{"compound": "amorphous Al2O3 with 7.2 OH per nm²", "system": "reaction C6H4N3* + H2 → benzotriazole + H* at a full inhibitor layer of benzotriazole (bound by benzotriazole + OH* → C6H4N3* + H2O; 3.6 per nm²), 1.11 nm² cell", "method": "optB88-vdW//r2SCAN+rVV10", "remark": "r2SCAN+rVV10 missed its lab check on layers' densities and losses; includes a surface proton's move; one patch of a glass that a learned potential made; other bonds change too; the slab has a lower form", "activation barrier from the adsorbed state [eV]": 1.81}
{"compound": "H atom loss from gaseous H2O to form OH", "method": "r2SCAN-D4//ωB97X-D3(BJ)", "remark": "not checked against measurements", "0 K bond dissociation energy [eV]": 4.87}
{"compound": "gas-phase dissociation InEt3⁻ → InEt2⁻ + C2H5", "method": "ωB97M-V//ωB97X-D3(BJ)", "remark": "not checked against measurements", "ΔE_diss(0 K) [eV]": 1.52}
{"compound": "Ta(NtBu)(NEt2)3 adsorbed on Ru(0001), with a quarter layer of O in hcp hollows (2×2)", "system": "undissociated, 0.57 molecules/nm²", "method": "rev-vdW-DF2", "min. d(Ta–O), adsorbate Ta to surface O [Å]": 2.43}
{"compound": "methylated amorphous SiO2 (a model of SiOCH), with 2.8 Si-CH3 and 1.4 OH per nm²", "system": "reaction [C2H3O2]* + Ru(dmbd)(CO)3 → [C2H3O2]Ru(dmbd)(CO)2* + CO (Ru(dmbd)(CO)3 = tricarbonyl(2,3-dimethylbutadiene)ruthenium) at a full inhibitor layer of acetic acid (bound by AcOH + OH* → C2H3O2* + H2O; 0.7 per nm²), 1.45 nm² cell, gas at 10 Pa", "method": "transition-state theory on rev-vdW-DF2//r2SCAN+rVV10", "remark": "not checked against measurements; from a constrained structure, not a true saddle; one patch of a glass that a learned potential made; the slab may have a lower form; with estimated vibrations", "log10(r_net / s⁻¹) per site at 150 °C, competing reactions neglected": -19.2, "log10(r_net / s⁻¹) per site at 250 °C, competing reactions neglected": -16.0, "log10(r_net / s⁻¹) per site at 350 °C, competing reactions neglected": -13.9}
{"compound": "CH3CH2C(O)CCHCHCH/Co(0001)", "method": "rev-vdW-DF2", "q_Bader(ads) [e]": -1.33, "change in work function due to adsorption of one adsorbate per 0.85 nm² [eV]": -1.09, "highest-frequency harmonic mode of the adsorbate [cm^-1]": 3037}
{"compound": "NH2- and NH-terminated a-Si3N4 (rearranged structure)", "system": "one impact of a neutral 15 eV Ar atom, incident along the normal, on a line that passes 1.12 Å from N 4.2 Å below the top and 0.41 Å from Si 5.2 Å below the top, slab at 0 K, at the moment of the greatest force on the projectile", "method": "r2SCAN", "remark": "not checked against measurements; one trajectory, not a mean; a learned potential made the glass", "potential energy referenced to the undisturbed surface and a distant projectile [eV]": 5.50}
{"compound": "cubic Y2O3", "space_group": "Ia-3", "system": "oxygen divacancy (V_O–V_O), charge -1, spin 1/2, about C2 symmetry, nucleus: Y with 5 O at 2.23 to 2.33 Å, 3.56 Å from the atom with the most spin, mean of 2 alike", "method": "HSE06", "remark": "hardly checked against measurements for such a metal; the orbital term is left out, and may be large; the isotropic part lacks core polarization", "⁸⁹Y isotropic hyperfine coupling constant [MHz]": 5.39, "anisotropic ⁸⁹Y hyperfine parameter b (A∥ = a + 2b) [MHz]": 0.64}
{"compound": "HfO2", "space_group": "Pca21", "system": "Al on Hf's site, charge 0, spin 1/2, about C1 symmetry, nucleus: Hf with 7 O at 2.01 to 2.36 Å, 2.36 Å from the atom with the most spin", "method": "DD-PBE0 on HSE06 geometries", "remark": "a lower, rearranged state exists; the electron may be partly the host's own; the isotropic part lacks core polarization", "isotropic hyperfine coupling constant of ¹⁷⁷Hf [MHz]": -9.31, "axial part (A∥ − A_iso)/2 of the ¹⁷⁷Hf hyperfine tensor [MHz]": 0.10}
{"compound": "TaC", "space_group": "Fm-3m", "system": "vacancy-assisted W migration, on the Ta sublattice, in a pair with one Ta vacancy", "method": "RPBE on r2SCAN geometries", "remark": "not checked against measurements", "vacancy–solute binding energy, positive for attraction [eV]": 0.14}
{"compound": "freestanding (101)-oriented Hf0.5Zr0.5O2 thin film 8 cation layers thick, cut from the ferroelectric orthorhombic Pca2_1 phase", "system": "2 × (F⁻ adsorbate on the positive side, substitutional F at an O site on the negative side) per 37 Å² cell, Hf and Zr occupying alternate planes, polar along c", "method": "PBEsol on r2SCAN+rVV10 geometries", "remark": "not checked against measurements; it may have no barrier to the lower form; only metastable", "vacuum level of the positively polarized surface relative to the negatively polarized surface [eV]": -1.08}
{"compound": "proton dissociation step [CeCl(H2O)7]^3+ <=> [CeCl(OH)(H2O)6]^2+ + H^+ in water", "method": "r2SCAN-D4/SMD//B3LYP-D4 with no outer waters and a literature proton hydration energy", "remark": "the same calculation in ωB97M-V/SMD missed its lab check; the method's mean absolute error on like measurements is 4.0 log units", "−log₁₀ Ka (T = 25 °C)": -7.4}
{"compound": "amorphous In-Ga-Zn-O (In:Ga:Zn = 4:2:3)", "system": "O atom (bonded to 2 In and 2 Zn at 1.99 to 2.30 Å), non-defective cell, melt-quench realization 4", "method": "HSE06 on r2SCAN geometries", "remark": "such values missed their lab check; a learned potential made the glass", "¹⁷O QCC (C_Q) [MHz]": 3.15}
{"compound": "gas-phase oxidative addition NbCp(CO)3 + Si2H6 → Nb(SiH3)2Cp(CO)3", "method": "transition-state theory with Eckart tunneling on ωB97M-V//ωB97X-D3(BJ)", "remark": "this method missed its lab check on rates; overstated, as the saddle lies below the reactants; may be far slower at low pressure", "log10 of the per-collision reaction probability at 100 °C in the high-pressure limit": -3.9, "log10 of the per-collision reaction probability at 200 °C in the high-pressure limit": -4.3, "log10 of the per-collision reaction probability at 300 °C in the high-pressure limit": -4.6, "log10 of the per-collision reaction probability at 400 °C in the high-pressure limit": -4.7}
{"compound": "Cl + Tc system (two neutral atoms in free space)", "system": "zero of energy at infinitely separated atoms, lowest electronic state obtained", "method": "scalar-relativistic PBE0", "remark": "not checked against measurements", "interatomic potential at 1.2 Å [eV]": 43.39, "interatomic potential at 1.3 Å [eV]": 27.05, "interatomic potential at 1.4 Å [eV]": 16.42, "interatomic potential at 1.5 Å [eV]": 9.151, "interatomic potential at 1.6 Å [eV]": 4.189, "interatomic potential at 1.8 Å [eV]": -1.160}
{"compound": "freestanding (111)-oriented ZrO2 thin film 5 cation layers thick, cut from the ferroelectric orthorhombic Pca2_1 phase", "system": "polarization axis c, -3% applied biaxial strain, adsorbate-free, faces identified by their as-cleaved polarity", "method": "r2SCAN+rVV10", "remark": "not checked against measurements; the film left that phase as it relaxed, and what it became depends on the search", "mean cation–anion bond length in cation layer 1 (numbered from the positively polarized face) [Å]": 2.165, "mean cation–anion bond length in cation layer 2 (numbered from the positively polarized face) [Å]": 2.159, "mean cation–anion bond length in cation layer 3 (numbered from the positively polarized face) [Å]": 2.156, "mean cation–anion bond length in cation layer 4 (numbered from the positively polarized face) [Å]": 2.159, "mean cation–anion bond length in cation layer 5 (numbered from the positively polarized face) [Å]": 2.165}
{"compound": "4H-SiC", "system": "B dopant on a C site neighboring a F dopant on a C site (B_C–F_C), 4H polytype, charge +2, Cs symmetry, atom: the defect's F, with 1 Si as neighbours", "method": "r2SCAN", "Einstein wavenumber ν̃_E in the stiffest direction with the remaining atoms held fixed [cm^-1]": 310, "Einstein-oscillator wavenumber ν̃_E for one atom vibrating along its second-stiffest axis in an otherwise rigid lattice [cm^-1]": 218, "ν̃_E (softest axis, all other atoms fixed) [cm^-1]": 212}
{"compound": "V", "space_group": "Im-3m", "system": "vacancy-trapped nitrogen, equilibrated vacancies, P_NH3 = P_H2 = 1 bar, provided no compound phase forms", "method": "PBEsol on rescaled r2SCAN geometries", "remark": "not checked against measurements; run without spin, though r2SCAN would give the crystal moments; a site further from the vacancy may bind it more", "log₁₀ solubility of N (N/host atomic ratio) at 100 °C": -2.5}
{"compound": "bare C54-TiSi2(001)", "system": "surface Ti atom (bonded to 8 Si, and to C of the adsorbate; level with the adsorbate-free surface's top heavy atom) beside reacted SiMe3Cl (split into C3H9Si (on Si and Ti) and Cl (on Ti)), coverage 0.64 per nm²", "method": "r2SCAN on r2SCAN+rVV10 geometries", "remark": "the thin slab distorts; the surface is metastable, as it has a lower form; other products may be lower", "Bader effective charge of titanium in the ground state [e]": 1.27, "atoms-in-molecules (AIM) charge on Ti with the core vacancy present and its charge counted [e]": 0.87}
{"compound": "a single Ir adatom at a B step (with a triangular microfacet), with Ti in every second site of its edge, of Ir(111)", "method": "r2SCAN+rVV10", "remark": "the adatom is metastable, as it's lower once it enters or rearranges the surface; the added element's arrangement is assumed", "step-foot site energy referenced to the terrace [eV]": -1.140}
{"compound": "strontium-doped tetragonal ZrO2 (space group P42/nmc) with Sr on 3.12% of its cation sites and compensating vacancies on 1.56% of its O sites", "system": "film constrained in plane to the (111) net of the polar phase, biaxially strained by +3%, own lowest-energy orientation, alloy modeled by one Zr31SrO63 SQS", "method": "PBEsol", "remark": "the same calculation in r2SCAN+rVV10 missed its lab check; the tetragonal cell is distorted, and is tetragonal only on average", "relative energy with respect to the ferroelectric Pca2_1 film [meV per formula unit]": -10.1}
{"compound": "amorphous In-Ga-Zn-O (In:Ga:Zn = 4:1:1)", "system": "In atom (neighbours O at 2.11, 2.15, 2.16, 2.17 and 2.20 Å; nearest metal Ga at 3.22 Å; 6.38 Å from the defect) at an O vacancy holding one H (charge 0; as H on metal; the missing O was bonded to 2 In, 1 Ga and 1 Zn; nearest metals Zn at 2.0 Å, In at 2.3 Å, In at 2.3 Å, Ga at 2.3 Å and Ga at 3.3 Å)", "method": "HSE06 on r2SCAN geometries", "remark": "a learned potential made the glass; it may ionize in a larger cell; this form is never the stable one in HSE06", "s-channel spin population in the atom's projector augmented-wave sphere [electrons]": 0.005, "np↑ − np↓ within the atomic PAW sphere [electrons]": 0.002, "d contribution to the atomic spin moment inside the PAW sphere [electrons]": 0.001}
{"compound": "Al(CH3)I2* → AlI2* + CH3* on Al-terminated γ-TiAl(110)", "method": "harmonic transition-state theory on RPBE//rev-vdW-DF2", "decadic logarithm of the forward rate coefficient in s⁻¹ at 200 °C": 9.0, "decadic logarithm of the forward rate coefficient in s⁻¹ at 300 °C": 9.5, "decadic logarithm of the forward rate coefficient in s⁻¹ at 400 °C": 9.9, "log10 of the reverse rate constant in s⁻¹ at 300 °C, per site at unit coverages": 9.5, "log10 of the reactive sticking coefficient at 300 °C": -0.2}
{"compound": "bare β-Ga2O3(010) surface", "system": "reaction SiMe3(NMe2) → SiMe3* + NMe2* (dissociative adsorption), surface cell area 1.37 nm²", "method": "ωB97M-V//r2SCAN+rVV10", "remark": "r2SCAN+rVV10 missed its lab check on barriers", "activation energy from the adsorbed state [eV]": 0.68, "ΔE‡ measured from the infinitely separated reactants [eV]": -1.43, "activation energy of the reverse reaction [eV]": 2.17}
{"compound": "pristine TiN(100)", "system": "reaction [C5H7O2]* + Mo(NtBu)2(NMe2)2 → NMe2* + [C5H7O2]Mo(NtBu)2(NMe2)* (Mo(NtBu)2(NMe2)2 = bis(tert-butylimido)bis(dimethylamido)molybdenum) at a full inhibitor layer of acetylacetone (enol) (bound by Hacac → C5H7O2* + ½ H2; 3.4 per nm²), less one molecule per cell,, 1.78 nm² surface unit cell", "method": "rev-vdW-DF2//r2SCAN+rVV10", "remark": "not checked against measurements; an unconfirmed saddle", "transition-state level, with the zero of energy at the separated reactants [eV]": 2.50, "activation barrier from the adsorbed state [eV]": 3.05}
{"compound": "bare W(110) slab", "system": "reaction C6H6N* + H2O → aniline + OH* at a full inhibitor layer of aniline (bound by aniline → C6H6N* + ½ H2; 2.0 per nm²), 1.48 nm² surface unit cell, gas-phase pressure of 10 Pa", "method": "transition-state theory on rev-vdW-DF2//r2SCAN+rVV10", "remark": "r2SCAN+rVV10 missed its lab check on layers' densities and losses", "Ea for desorption of the gaseous product (Arrhenius, 250 °C) [eV]": 2.49, "common logarithm of k_des in s⁻¹ for the volatile product at 250 °C": -3.9}
{"compound": "polar orthorhombic (Pca21) HfO2 with Ce on 25% of the cation sites", "system": "zero external stress, single Hf24Ce8O64 SQS cell, concerted ferroelectric switching by O migration across the cation layers via Pbcm", "method": "r2SCAN+rVV10", "mean anion travel with respect to the cation sublattice [Å]": 0.809, "path-averaged Z* per anion [e]": -2.05}
{"compound": "fragmentation of gaseous Se(NH2) into Se⁻ and NH2 upon electron attachment", "method": "ωB97M-V//ωB97X-D3(BJ)", "remark": "not checked against measurements", "Eth (thermochemical, 0 K) [eV]": 0.76}
{"compound": "2H-WSe2", "space_group": "P63/mmc", "system": "In on W's site", "method": "HSE06", "shortest In–Se separation, defect charge 0 [Å]": 2.65, "indium displacement from the lattice site in the 0 charge state [Å]": 0.10, "shortest In–Se separation, defect charge -1 [Å]": 2.65, "indium displacement from the lattice site in the -1 charge state [Å]": 0.07, "shortest In–Se separation, defect charge -2 [Å]": 2.62, "indium displacement from the lattice site in the -2 charge state [Å]": 0.10}
{"compound": "Cr on Zr's site in free-standing monolayer 1T-ZrSe2", "method": "r2SCAN+rVV10", "favoured charge state q for EF in the middle of the gap [e]": -1}
{"compound": "Ga(NMe2)3 adsorbed on bare Cu(111)", "system": "coverage 0.67 per nm², intact", "method": "rev-vdW-DF2", "remark": "the same calculation in r2SCAN+rVV10 missed its lab check; counts from the monomer, though the vapour can be largely dimers", "electronic adsorption energy ΔE_ads, exothermic negative [eV]": -1.79}
{"compound": "gaseous ReO3(NH2)⁺", "system": "doublet, cation of: amidotrioxorhenium", "method": "ωB97X-D3(BJ)", "highest Hirshfeld-partitioned spin population at a single O center": 0.13, "Hirshfeld spin population of the amido group": 0.90}